| Compound | Functional | Remark | Result | experimental value |
|---|---|---|---|---|
| Co (0001)–BeO (11$\bar{2}$0) interface | r²SCAN+rVV10 with HSE06 band edges | - | electron injection barrier 5.10 eV | - |
| ScSi on Si(111), with segregated Y | r²SCAN with HSE06 band edges | this method failed its lab check | electron injection barrier 0.40 eV; hole injection barrier 0.72 eV | - |
| N-terminated diamond (110)/YRh$_2$ interface | r²SCAN with HSE06 band edges | this method failed its lab check | electron injection barrier 2.89 eV; hole injection barrier 2.41 eV | - |
| I41/amd Mo2N(100) on F-43m ZnS(110) | r²SCAN+rVV10 with HSE06 band edges | this method failed a lab check: a barrier's change between two metals on one substrate | electron injection barrier 1.16 eV; hole injection barrier 2.24 eV | - |
| a-Si$_{0.6}$Al$_{0.4}$N$_{1.2}$/Ga$_2$AsSb | r²SCAN with hybrid band edges | a learned potential made the glass; this method failed its lab check | ΔE$_c$ (Si$_{0.6}$Al$_{0.4}$N$_{1.2}$ relative to Ga$_2$AsSb) 2.107 eV; ΔE$_v$ (hole barrier) 1.814 eV | - |
| Al(111) on CaF2(110) (fluorite structure) | r²SCAN+rVV10 with HSE06 band edges | - | electron injection barrier 2.79 eV | - |
| trigonal Ta$_2$C (0001) contact to 6H SiC (0001)B | r²SCAN+rVV10 with HSE06 band edges | this method failed a lab check: a barrier's change between two metals on one substrate | electron injection barrier 0.68 eV; hole injection barrier 2.24 eV | - |
| 6H-SiC (000$\bar{1}$)/VPt interface | r²SCAN with HSE06 band edges | this method failed its lab check | electron injection barrier 0.97 eV; hole injection barrier 1.94 eV | - |
| β-Ga$_2$O$_3$ (100)/Fe$_2$As interface | r²SCAN with HSE06 band edges | this method failed its lab check | electron injection barrier 0.95 eV; hole injection barrier 3.23 eV | - |
| a-Ti$_{0.8}$Er$_{0.2}$O$_{1.63}$N$_{0.18}$/monolayer MoS$_2$ | r²SCAN with hybrid band edges | a learned potential made the glass; this method failed its lab check; 4f levels left out | ΔE$_c$ (Ti$_{0.8}$Er$_{0.2}$O$_{1.63}$N$_{0.18}$ relative to MoS$_2$) 0.804 eV; ΔE$_v$ (hole barrier) 1.172 eV | - |
| cubic Ag (110) contact to orthorhombic NdScO$_3$ (001) | r²SCAN+rVV10 with HSE06 band edges | this method failed a lab check: a barrier's change between two metals on one substrate; 4f levels left out | electron injection barrier 3.42 eV; hole injection barrier 2.70 eV | - |
| monoclinic ZrTe$_3$ (001) contact to tetragonal Cu$_2$CdSnS$_4$ (001) | r²SCAN+rVV10 with HSE06 band edges | this method failed a lab check: a barrier's change between two metals on one substrate | electron injection barrier 0.58 eV; hole injection barrier 0.49 eV | - |
| 3C-SiC (110)/HfSi interface | r²SCAN with HSE06 band edges | this method failed its lab check | electron injection barrier 0.46 eV; hole injection barrier 1.76 eV | - |
| monolayer MoSSe (Se side down) on Cu(110) | r²SCAN+rVV10 with HSE06 band edges | this method failed a lab check: a barrier's change between two contacts, against spectra | electron injection barrier 0.701 eV; hole injection barrier 1.246 eV | - |
| Cu on InAs(001) | r²SCAN with HSE06 band edges | this method failed a lab check: a barrier's change between two contacts on one III–V crystal; this method failed a lab check: a barrier's change between two nitrides or other such compounds on Si or Ge | electron injection barrier -0.33 eV; hole injection barrier 0.58 eV | Cu on InAs: Schottky barrier for holes = 0.38 eV ((110) face, 80 K, p-type, atomically clean or etched surface) |
| Rh (111)/monolayer SnSe junction | r²SCAN+rVV10 with HSE06 band edges | this method failed a lab check: a barrier's change between two contacts, against spectra | electron injection barrier 0.574 eV; hole injection barrier 0.971 eV | - |
| PtGe2 on Si(001) | r²SCAN with HSE06 band edges | - | electron injection barrier 0.72 eV; hole injection barrier 0.40 eV | - |
| a-Si$_{0.7}$Ti$_{0.3}$O$_2$/SiGe$_3$ | r²SCAN with hybrid band edges | a learned potential made the glass; this method failed its lab check | ΔE$_c$ (Si$_{0.7}$Ti$_{0.3}$O$_2$ relative to SiGe$_3$) 1.945 eV; ΔE$_v$ (hole barrier) 4.45 eV | - |
| β-Ga$_2$O$_3$ (100)/Pd$_3$P interface | r²SCAN with HSE06 band edges | this method failed its lab check | electron injection barrier 0.92 eV; hole injection barrier 3.27 eV | - |
| hexagonal MoN (10$\bar{1}$0) contact to cubic KZnF$_3$ (100) | r²SCAN+rVV10 with HSE06 band edges | this method failed a lab check: a barrier's change between two metals on one substrate | electron injection barrier 1.55 eV; hole injection barrier 4.82 eV | - |
| cubic PdAs$_2$ (110) contact to tetragonal AgAlS$_2$ (101) | r²SCAN+rVV10 with HSE06 band edges | this method failed a lab check: a barrier's change between two metals on one substrate | electron injection barrier 1.69 eV; hole injection barrier 1.50 eV | - |
| NiAl (110)–polar orthorhombic hafnia-structured HfO$_2$ (100) interface | r²SCAN+rVV10 with HSE06 band edges | - | electron injection barrier 1.81 eV | - |
| cubic LaMg$_3$ (111) contact to cubic RaF$_2$ (111) | r²SCAN+rVV10 with HSE06 band edges | this method failed a lab check: a barrier's change between two metals on one substrate | electron injection barrier 1.48 eV; hole injection barrier 6.32 eV | - |
| AlGaN$_2$ (10$\bar{1}$0)/MoNi$_3$ interface | r²SCAN with HSE06 band edges | this method failed its lab check | electron injection barrier 1.98 eV; hole injection barrier 2.20 eV | - |
| I4/m Hf5Te4(100) on C2/c GdNbO4(010) | r²SCAN+rVV10 with HSE06 band edges | this method failed a lab check: a barrier's change between two metals on one substrate; 4f levels left out | electron injection barrier 0.45 eV; hole injection barrier 4.74 eV | - |
| La on AlP(001) | r²SCAN with HSE06 band edges | this method failed a lab check: a barrier's change between two contacts on one III–V crystal; this method failed a lab check: a barrier's change between two nitrides or other such compounds on Si or Ge | electron injection barrier 0.01 eV; hole injection barrier 2.25 eV | - |
| orthorhombic TaB (010) contact to cubic ZnTe (110) | r²SCAN+rVV10 with HSE06 band edges | this method failed a lab check: a barrier's change between two metals on one substrate | electron injection barrier 1.02 eV; hole injection barrier 1.02 eV | - |
| cubic NiSi$_2$ (111) contact to orthorhombic SrCaGe (100) | r²SCAN+rVV10 with HSE06 band edges | this method failed a lab check: a barrier's change between two metals on one substrate | electron injection barrier 0.64 eV; hole injection barrier 0.22 eV | - |
| orthorhombic Ru$_2$Si (100) contact to orthorhombic MgTi$_2$O$_5$ (001) | r²SCAN+rVV10 with HSE06 band edges | this method failed a lab check: a barrier's change between two metals on one substrate | electron injection barrier 0.85 eV; hole injection barrier 3.60 eV | - |
| Cr(110) on Hf-ended SrHfO3(010) (orthorhombic perovskite structure) | r²SCAN+rVV10 with HSE06 band edges | - | electron injection barrier 1.90 eV | - |
| trigonal Sb$_2$Te (0001) contact to orthorhombic GeS (100) | r²SCAN+rVV10 with HSE06 band edges | this method failed a lab check: a barrier's change between two metals on one substrate | electron injection barrier 0.92 eV; hole injection barrier 0.77 eV | - |
| monoclinic MoTe$_2$ (001) contact to cubic SrTiO$_3$ (110) | r²SCAN+rVV10 with HSE06 band edges | this method failed a lab check: a barrier's change between two metals on one substrate | electron injection barrier 0.78 eV; hole injection barrier 2.55 eV | - |